Simulation summary

At3Te in C2/m, no. 12 / r2SCAN+rVV10 / electrons per atom (filled shells, Te 5s): 1.9 / band centre from the valence band top (filled shells, Te 5s): -11.29 eV / electrons per atom (filled shells, Te 5p): 3.8 / band centre from the valence band top (filled shells, Te 5p): -3.22 eV / electrons per atom (filled shells, At 6p): 5.0 / band centre from the valence band top (filled shells, At 6p): -2.00 eV
Sc4Pd2ZnAl in R-3m / DFT (r2SCAN) / electrons per atom (filled shells, Al 3p): 2.7 / band centre from the Fermi level (filled shells, Al 3p): -2.29 eV
Ag2Sn2Sr3 in Pbcm, no. 57 / DFT (r2SCAN) / electrons per atom (filled shells, Ag 4d): 9.9 / band centre from the Fermi level (filled shells, Ag 4d): -5.18 eV / electrons per atom (filled shells, Sn 5s): 1.7 / band centre from the Fermi level (filled shells, Sn 5s): -7.29 eV / electrons per atom (filled shells, Sn 5p): 4.1 / band centre from the Fermi level (filled shells, Sn 5p): -1.76 eV
Ba2BiO6Sr in P2_1/c, no. 14 / DFT (r2SCAN) / electrons per atom (filled shells, O 2p): 5.1 / band centre from the Fermi level (filled shells, O 2p): -1.22 eV
At2BrTl3 in Immm, no. 71 / r2SCAN+rVV10 / electrons per atom (filled shells, Tl 6s): 2.0 / band centre from the valence band top (filled shells, Tl 6s): -4.43 eV / electrons per atom (filled shells, Tl 6p): 0.9 / electrons per atom (filled shells, At 6p): 5.1 / band centre from the valence band top (filled shells, At 6p): -1.59 eV / electrons per atom (filled shells, Br 4p): 5.4
Al3PdPt in P3m1, no. 156 / DFT (r2SCAN) / electrons per atom (filled shells, Pd 4d): 9.3 / band centre from the Fermi level (filled shells, Pd 4d): -4.25 eV / electrons per atom (filled shells, Pt 5d): 9.0 / band centre from the Fermi level (filled shells, Pt 5d): -4.57 eV / electrons per atom (filled shells, Al 3p): 2.1 / band centre from the Fermi level (filled shells, Al 3p): -4.03 eV
SSeSi in C2/m, no. 12 / r2SCAN+rVV10 / electrons per atom (filled shells, Si 3p): 2.2 / electrons per atom (filled shells, Se 4p): 4.4 / band centre from the valence band top (filled shells, Se 4p): -2.33 eV / electrons per atom (filled shells, S 3p): 4.5 / band centre from the valence band top (filled shells, S 3p): -2.86 eV
C2Hf4InP in P-6m2, no. 187 / DFT (r2SCAN) / electrons per atom (filled shells, Hf 5d): 2.9 / electrons per atom (filled shells, In 5s): 1.2 / band centre from the Fermi level (filled shells, In 5s): -5.38 eV / electrons per atom (filled shells, In 5p): 2.3 / band centre from the Fermi level (filled shells, In 5p): -2.42 eV / electrons per atom (filled shells, C 2p): 3.4
CaCoN in P4/mmm, no. 123 / DFT (r2SCAN) / electrons per atom (filled shells, Co 3d): 7.7 / band centre from the valence band top (filled shells, Co 3d): -2.11 eV / electrons per atom (filled shells, N 2p): 4.5 / band centre from the valence band top (filled shells, N 2p): -4.09 eV
In8La3Pt3 in C2/m, no. 12 / DFT (r2SCAN) / electrons per atom (filled shells, La 5d): 2.2 / band centre from the Fermi level (filled shells, La 5d): -2.48 eV / electrons per atom (filled shells, La 4f): 0.2 / band centre from the Fermi level (filled shells, La 4f): -1.59 eV / electrons per atom (filled shells, Pt 5d): 9.0 / band centre from the Fermi level (filled shells, Pt 5d): -3.26 eV
Ag2GaGeSr in I4mm, no. 107 / DFT (r2SCAN) / electrons per atom (filled shells, Ge 4s): 1.5 / band centre from the Fermi level (filled shells, Ge 4s): -8.50 eV / electrons per atom (filled shells, Ge 4p): 3.5 / band centre from the Fermi level (filled shells, Ge 4p): -2.44 eV
Cd4SSeTe2 in I-42m, no. 121 / r2SCAN+rVV10 / electrons per atom (filled shells, Cd 4d): 10 / band centre from the valence band top (filled shells, Cd 4d): -8.16 eV / electrons per atom (filled shells, Te 5s): 1.9 / band centre from the valence band top (filled shells, Te 5s): -10.66 eV / electrons per atom (filled shells, Te 5p): 5.1 / band centre from the valence band top (filled shells, Te 5p): -1.84 eV
AuCe2OP2 in P-1, no. 2 / DFT (r2SCAN) / electrons per atom (filled shells, P 3p): 3.7 / band centre from the valence band top (filled shells, P 3p): -3.38 eV / electrons per atom (filled shells, O 2p): 4.7 / band centre from the valence band top (filled shells, O 2p): -4.74 eV
AlFO3Sr2 in P4/nmm, no. 129 / DFT (r2SCAN) / electrons per atom (filled shells, Al 3p): 0.7 / band centre from the valence band top (filled shells, Al 3p): -4.05 eV / electrons per atom (filled shells, O 2p): 5.3 / band centre from the valence band top (filled shells, O 2p): -2.43 eV / electrons per atom (filled shells, F 2p): 5.8 / band centre from the valence band top (filled shells, F 2p): -4.93 eV
CaCu2Si in Cmcm, no. 63 / DFT (r2SCAN) / electrons per atom (filled shells, Cu 3d): 9.7 / band centre from the Fermi level (filled shells, Cu 3d): -3.52 eV / electrons per atom (filled shells, Si 3p): 3.8 / band centre from the Fermi level (filled shells, Si 3p): -3.39 eV
Ba6Bi4O in P4/mnc / r2SCAN+rVV10 / electrons per atom (filled shells, Ba 5p): 5.9 / band centre from the valence band top (filled shells, Ba 5p): -13.86 eV / electrons per atom (filled shells, Bi 6s): 1.8 / band centre from the valence band top (filled shells, Bi 6s): -10.00 eV / electrons per atom (filled shells, Bi 6p): 4.5 / band centre from the valence band top (filled shells, Bi 6p): -1.47 eV
Ge2LaMg2 in I4/mmm, no. 139 / DFT (r2SCAN) / electrons per atom (filled shells, Ge 4p): 3.6 / band centre from the Fermi level (filled shells, Ge 4p): -2.59 eV
GeIrSe in P2_1, no. 4 / DFT (r2SCAN) / electrons per atom (filled shells, Se 4p): 4.2 / band centre from the valence band top (filled shells, Se 4p): -4.16 eV
Au2ScY2 in P4/mbm, no. 127 / DFT (r2SCAN) / electrons per atom (filled shells, Y 4d): 2.2 / band centre from the Fermi level (filled shells, Y 4d): -2.16 eV / electrons per atom (filled shells, Sc 3d): 1.7 / band centre from the Fermi level (filled shells, Sc 3d): -1.10 eV / electrons per atom (filled shells, Au 5d): 9.5 / band centre from the Fermi level (filled shells, Au 5d): -5.17 eV
EuBi2O4Br in P4/mmm / DFT (r2SCAN) / electrons per atom (filled shells, Bi 6p): 1.4 / band centre from the valence band top (filled shells, Bi 6p): -3.59 eV / electrons per atom (filled shells, O 2p): 4.9 / band centre from the valence band top (filled shells, O 2p): -2.48 eV / electrons per atom (filled shells, Br 4p): 5.5 / band centre from the valence band top (filled shells, Br 4p): -1.83 eV
Ag5BiO4 in P2_1/c, no. 14 / DFT (r2SCAN) / electrons per atom (filled shells, O 2p): 5.0 / band centre from the valence band top (filled shells, O 2p): -3.49 eV
BaMnTe3Zn in Cmcm, no. 63 / r2SCAN+rVV10 / electrons per atom (filled shells, Ba 5p): 6.0 / band centre from the valence band top (filled shells, Ba 5p): -13.60 eV / electrons per atom (filled shells, Zn 3d): 10 / band centre from the valence band top (filled shells, Zn 3d): -7.29 eV / electrons per atom (filled shells, Mn 3d): 5.4 / band centre from the valence band top (filled shells, Mn 3d): -3.28 eV
ScTiPt2Cu2Al2 in P-4m2 / DFT (r2SCAN) / electrons per atom (filled shells, Cu 3d): 9.7 / band centre from the Fermi level (filled shells, Cu 3d): -3.36 eV / electrons per atom (filled shells, Al 3p): 2.7 / band centre from the Fermi level (filled shells, Al 3p): -3.57 eV
AlPtSn in F-43m, no. 216 / DFT (r2SCAN) / electrons per atom (filled shells, Pt 5d): 9.0 / band centre from the Fermi level (filled shells, Pt 5d): -4.24 eV / electrons per atom (filled shells, Al 3p): 2.0 / band centre from the Fermi level (filled shells, Al 3p): -4.14 eV / electrons per atom (filled shells, Sn 5s): 1.3 / band centre from the Fermi level (filled shells, Sn 5s): -8.11 eV
CaLa2NZn in P4/mmm, no. 123 / r2SCAN+rVV10 / electrons per atom (filled shells, La 5d): 2.2 / band centre from the Fermi level (filled shells, La 5d): -1.48 eV / electrons per atom (filled shells, La 4f): 0.2 / band centre from the Fermi level (filled shells, La 4f): -1.73 eV / electrons per atom (filled shells, Zn 3d): 10 / band centre from the Fermi level (filled shells, Zn 3d): -6.59 eV
Ca2ScAg2 in P4/mbm / DFT (r2SCAN) / electrons per atom (filled shells, Sc 3d): 1.8 / band centre from the Fermi level (filled shells, Sc 3d): -0.92 eV / electrons per atom (filled shells, Ag 4d): 9.9 / band centre from the Fermi level (filled shells, Ag 4d): -5.22 eV
O11PbPt4Sr4 in P-1, no. 2 / DFT (r2SCAN) / electrons per atom (filled shells, O 2p): 5.0 / band centre from the valence band top (filled shells, O 2p): -3.27 eV
Mg3Ga2Al in Ibam / DFT (r2SCAN) / electrons per atom (filled shells, Ga 4s): 1.5 / band centre from the Fermi level (filled shells, Ga 4s): -6.21 eV / electrons per atom (filled shells, Ga 4p): 3.2 / band centre from the Fermi level (filled shells, Ga 4p): -2.54 eV / electrons per atom (filled shells, Al 3p): 2.4 / band centre from the Fermi level (filled shells, Al 3p): -4.31 eV
C12Rh5Tb8 in C2/m, no. 12 / DFT (r2SCAN) / electrons per atom (filled shells, Tb 5d): 1.9 / band centre from the Fermi level (filled shells, Tb 5d): -3.50 eV / electrons per atom (filled shells, Rh 4d): 8.2 / band centre from the Fermi level (filled shells, Rh 4d): -2.65 eV / electrons per atom (filled shells, C 2p): 3.1 / band centre from the Fermi level (filled shells, C 2p): -5.19 eV
Ba6NPt in P-31m, no. 162 / r2SCAN+rVV10 / electrons per atom (filled shells, Ba 5p): 6.0 / band centre from the Fermi level (filled shells, Ba 5p): -14.28 eV / electrons per atom (filled shells, Pt 5d): 9.5 / band centre from the Fermi level (filled shells, Pt 5d): -3.21 eV / electrons per atom (filled shells, N 2p): 4.8 / band centre from the Fermi level (filled shells, N 2p): -2.02 eV
BaRhSi in P4/nmm / r2SCAN+rVV10 / electrons per atom (filled shells, Ba 5p): 6.0 / band centre from the Fermi level (filled shells, Ba 5p): -14.09 eV / electrons per atom (filled shells, Rh 4d): 8.4 / band centre from the Fermi level (filled shells, Rh 4d): -3.26 eV / electrons per atom (filled shells, Si 3p): 3.1 / band centre from the Fermi level (filled shells, Si 3p): -3.07 eV
CrPd4 in I4/m / DFT (r2SCAN) / electrons per atom (filled shells, Cr 3d): 4.8 / band centre from the Fermi level (filled shells, Cr 3d): -1.76 eV / electrons per atom (filled shells, Pd 4d): 9.3 / band centre from the Fermi level (filled shells, Pd 4d): -2.74 eV